DFT results

With r2SCAN, we obtain for the Zn<sub>Ga</sub>-H<sub>i</sub> associate in zincblende AsGa (F-43m) (charge 0, C3v symmetry, atom: the defect's H, with 1 As and 1 Zn as neighbours) a single-atom (Einstein) wavenumber (stiffest axis, with all other atoms held) of 2193 cm-1, a single-atom (Einstein) wavenumber (middle axis, with all other atoms held) of 369 cm-1 and a single-atom (Einstein) wavenumber (softest axis, with all other atoms held) of 369 cm-1.
Calculations on the gas-phase abstraction Ir(EtCp)(CO)2 + CH3 → Ir(cyclo[C(CH2CH2)CHCHCHCH])(CO)2 + CH4 with PW6B95-D3(BJ)//ωB97X-D3(BJ) (remark: the same calculation in ωB97M-V missed its lab check on transition metals' reaction enthalpies) yield a reaction enthalpy at 298 K of -18.0 kJ/mol.
With r2SCAN+rVV10, we obtain for the etch step *Al + *NH2 + HCl(g) → *Al-Cl + NH3(g) (HCl turning NH2 into NH3; once the site has reacted with 1 HCl) on AlN(10-10), with one F on each top Al and one H on each top N (0.93 nm² cell) (remark: not checked against measurements; includes a rearrangement after desorption; includes the relief of any strain from the step before) a desorption energy of the gaseous product of -0.08 eV.
Calculations on the reaction Cl* + H* → HCl(g) (recombinative desorption) at two top atoms that face each other across a trough (Ga-Cl and P-H) on otherwise clean GaP(110) (cell area 1.25 nm²) with r2SCAN+rVV10 (remark: this method missed its lab check on barriers; the saddle may be that of another motion) yield an activation barrier of 1.04 eV, a reverse barrier (from the adsorbed products) of 0.01 eV and an overall barrier (largest rise from any state to a later one, desorption included) of 1.39 eV.
With r2SCAN ΔSCF on r2SCAN+rVV10 geometries, we obtain for a surface P atom (bonded to 3 In, and to O of the adsorbate; 0.2 Å below the adsorbate-free surface's top heavy atom; one of 2 alike) beside intact adsorbed RuO4 on bare InP(110) (coverage 0.68 per nm²) (remark: its lab check passed, but had no case like this; partly dissociated, with a bond stretched by over 18%; at best metastable, as a reacted form is lower) a core-level P 2p3/2 binding energy (from the vacuum level of the adsorbate-free surface, calibrated to one measured line) of 134.69 eV, a core-level P 2p3/2 binding-energy shift (relative to the substrate's own line) of 1.37 eV, an initial-state part of the P 2p3/2 shift (relative to the substrate's own line) of 1.03 eV and a final-state (screening) part of the P 2p3/2 shift (relative to the substrate's own line) of 0.34 eV.
Calculations on Re on Hf's site in monoclinic HfO2 (P21/c) (charge +2, spin 1/2, about C1 symmetry, nucleus: O with 1 Re at 2.00 Å and 3 Hf at 2.20 to 2.33 Å, 2.0 Å from the atom with the most spin) with r2SCAN on HSE06 geometries yield a quadrupole coupling eQVzz/h of ¹⁷O of -4.29 MHz and a net spin on the atom (in its Voronoi cell) of 0.028 electrons.
With LC-ωPBE-D3(BJ)/SMD//B3LYP-D4, we obtain for the aqueous oxidation of the Si-H bond of SiF3-H by peracetic acid with HF (1 mol dm⁻³ preassociated etchant, 3 further water molecules treated explicitly, oxidation in more than one elementary step) (remark: this method missed its lab check) a Gibbs energy of the product complex relative to the separated reactants (25 °C) of -474.1 kJ/mol.
With ωB97M-V/C-PCM//B3LYP-D4, we obtain for the aqueous cleavage of the Si-Si bond of Si(OH)-Si at a corner of a ten-atom cage cut from silicon and capped with H, as on a (111) face (a cluster model of silicon) by NH2O⁻ (3 further explicit waters, etchant at 1 mol/L, associative path) (remark: this method missed its lab check; the change with temperature is unreliable) a log10 of the Eyring rate per bond in s⁻¹ (80 °C, 1 mol/L of etchant) of 6.5.
With r2SCAN, we obtain for amorphous TiB<sub>2</sub> with one Ti atom replaced by Pt (average over sites) (remark: not checked against measurements; a learned potential made the glass; some hops differ from the host atom's; sites were chosen for an easy hop of the host's atom) a binding energy to a neighbouring Ti vacancy (positive if they attract) of 0.10 eV and an activation energy of the vacancy hop relative to Ti's own (barrier difference less binding) of -0.94 eV.
With RPBE, we obtain for the N<sub>i</sub>-V<sub>Al</sub> associate in intermetallic Al<sub>3</sub>Ti (I4/mmm) (Al vacancy on the 4d site, D0_22 structure) (remark: not checked against measurements) a formation energy relative to that of N's most stable site (extreme Al-rich limit, where a native defect costs no energy) of 1.77 eV, a formation energy relative to that of N's most stable site (extreme Ti-rich limit, where a native defect costs no energy) of 1.17 eV and a formation energy relative to that of N's most stable site (chemical potentials midway between their two extremes) of 1.47 eV.
With r2SCAN + T-matrix and Boltzmann transport, we obtain for the Sb vacancy in zincblende GaSb (F-43m) (net charge +3 per defect, number density 1 x 10^20/cm^3, scattering by free charge carriers excluded) (remark: this method missed its lab check on dopants that give free carriers; the defect's scattering is probably a little low; a lower structure may have been missed; this charge state may not be the stable one) a mean phonon-defect scattering rate (0.5 THz) of 1.2 ns⁻¹, a mean phonon-defect scattering rate (1 THz) of 27 ns⁻¹, a mean phonon-defect scattering rate (1.5 THz) of 140 ns⁻¹, a mean phonon-defect scattering rate (2 THz) of 110 ns⁻¹ and a mean phonon-defect scattering rate (3 THz) of 78 ns⁻¹.
With HSE06 ΔSCF on r2SCAN+rVV10 geometries, we obtain for a C atom (in a molecule with no bond to the surface; bonded to 3 C and Ru; one of 2 alike) of intact adsorbed tricarbonyl(2,3-dimethylbutadiene)ruthenium on amorphous Al<sub>2</sub>O<sub>3</sub> surface at a coverage of 7.2 OH per nm² (areal coverage of 0.90 per square nanometer) (remark: its lab check passed, but had no case like this; one small patch, and a learned potential made the glass; the surface is metastable, as it has a lower form) a core-level C 1s binding energy (from the vacuum level of the adsorbate-free surface, calibrated to one measured line) of 290.63 eV.
With HSE06 on r2SCAN geometries, we obtain for an O atom (bonded to 3 In and 1 Zn; 2.50 Å from the defect) at an O vacancy with one H 2.0 Å away (charge -1; as H on metal; the missing O was bonded to 1 In, 1 Ga and 1 Zn; the metals nearest to the vacant site are Zn at 1.6 Å, Ga at 1.7 Å, In at 2.3 Å, Zn at 3.4 Å and In at 3.4 Å) in amorphous In-Ga-Zn oxide (In:Ga:Zn = 5:1:6) (remark: such values missed their lab check; a learned potential made the glass; it may ionize in a larger cell; metals trap two of the electrons, and in HSE06 such forms are almost never as stable as charge +1) a quadrupole coupling C_Q of ¹⁷O of -1.49 MHz.
With rev-vdW-DF2, we obtain for an ordered monolayer of the carboxylic acid C12H22O2 (R-COOH → RCOO* + H*, R = undec-10-enyl, H* on a surface anion) on bare SnO<sub>2</sub>(110) in the rutile structure (molecular coverage 2.33 nm⁻², 1 per periodic cell) (remark: this kind of calculation missed its lab check; sensitive to the slab's thickness; such changes were mostly too negative) a change in work function on coating (the step in the vacuum level, with no band bending) of -1.93 eV.
With r2SCAN, we obtain for a Ga atom (bonded to 4 O; 3.93 Å from the defect) at an O vacancy holding two H (charge +2; as one H on metal and a hydroxyl; the missing O was bonded to 1 Ga and 3 Zn; nearest metals Ga at 1.7 Å, Zn at 2.3 Å, Zn at 2.8 Å, Zn at 3.0 Å and Zn at 3.4 Å) in a-GaZnO (Ga:Zn = 1:2) (remark: such values missed their lab check; a learned potential made the glass) a quadrupole coupling C_Q of ⁷¹Ga of 15.2 MHz and a field-gradient asymmetry η of 0.43.
With r2SCAN on r2SCAN+rVV10 geometries, we obtain for a C atom (bonded to H and 2 C) of intact adsorbed Pt(MeCp)Me3 on 0.25 ML O(hcp)/Ru(0001)-(2×2) (areal coverage of 0.99 per square nanometer) (remark: partly dissociated, with a bond stretched by over 18%) a Bader charge of C (ground state) of 0.04 e and an adsorbate's gain of Bader electrons with the core hole (which overstates the charge transfer) of 0.84.
Calculations on an W-site Ti substitution at the coincidence interface joining tetragonal WSi<sub>2</sub>(110) to Si-terminated 3C-SiC(111) (areal solute density 1/0.71 nm⁻², commensurate 4:9 surface cells, θ = 0.2°, ε(SiC) = -1.7%, -2.5%) with r2SCAN (remark: not checked against measurements; an idealized interface, with no sites tried inside the SiC; includes a transfer of charge that parted faces wouldn't have) yield a free-surface segregation energy from a substitutional site in bulk WSi2 (negative if bound) (solute on the SiC fracture surface) of 1.10 eV.
Calculations on a single cobalt adatom at an A-type step, with its square microfacet, on Zn(0001) with PBEsol (remark: the same calculation in r2SCAN+rVV10 missed its lab check on barriers; the adatom is metastable, as it's lower once it enters or rearranges the surface) yield a hopping barrier along the step's foot of 0.040 eV.
With HSE06 on r2SCAN geometries, we obtain for an O atom (bonded to 2 In and 2 Zn; 3.31 Å from the defect) at an O vacancy holding one H (charge +1; as H on metal; the missing O was bonded to 1 In and 2 Zn; nearest metals Zn at 1.8 Å, In at 2.1 Å, Zn at 2.4 Å, Zn at 3.4 Å and Zn at 3.5 Å) in a-InZnO (In:Zn = 1:1) (remark: such values missed their lab check; a learned potential made the glass; the structure isn't a minimum in HSE06) a quadrupole coupling C_Q of ¹⁷O of 1.96 MHz.
Calculations on an O atom (bonded to 1 In and 2 Zn at 1.88 to 2.05 Å) in amorphous In-Zn oxide (In:Zn = 2:1) (defect-free, quenched sample 8) with LAK on r2SCAN geometries (remark: such values missed their lab check; a learned potential made the glass) yield a quadrupole coupling C_Q of ¹⁷O of 4.32 MHz.
Calculations on Co(iPr-dad) adsorbed on Co/Si-terminated CoSi(100) precovered with 15.4 Si per nm² (1.56 nm² cell, iPr-dad: 1,4-diisopropyl-1,4-diazabutadiene) with rev-vdW-DF2 (remark: this method missed its lab check on clean surfaces; the surface itself rearranges; the layer rearranges into a higher form than its reference, and a lower one may exist; the layer is metastable) yield a formation energy (against Co(s), CH4(g), NH3(g) and H2(g)) of 5.10 eV and a change in adsorption energy from the clean surface (positive if weaker) of -0.74 eV.
With r2SCAN on HSE06 geometries, we obtain for the F<sub>O</sub>-Si<sub>Ge</sub> associate in quartz-type GeO<sub>2</sub> (charge 0, spin 1/2, about C1 symmetry, nucleus: Si with 1 F at 1.60 Å and 3 O at 1.60 to 1.62 Å, part of the defect, 3.58 Å from the atom with the most spin) (remark: this charge is never the stable one) a net spin on the atom (in its Voronoi cell) of 0.002 electrons.
With r2SCAN+rVV10 on r2SCAN geometries, we obtain for an extra Ag atom in organosilicate glass (SiCOH) with one methyl group to three Si (mean over cells' lowest sites) (remark: not checked against measurements; the glass is a bond-switching model; inside a band) a transition level above valence band (+2/+1) of -0.67 eV.
With one-shot HSE06 on r2SCAN+rVV10 orbitals and geometries, we obtain for a free-standing (100) slab of tetragonal (P42/nmc) Hf<sub>0.5</sub>Zr<sub>0.5</sub>O<sub>2</sub> with 8 cation layers (Miller indices referred to a 3.6 × 3.6 × 5.2 Å cell, alternating Hf and Zr planes, 1 NH<sub>3</sub> adsorbed per 37 Å² cell on each surface) (remark: not checked against measurements; the bare film is only metastable; it may have no barrier to the lower form; only metastable) an energy change from the bare film (per NH3 taken up, negative if favorable) of -1.479 eV.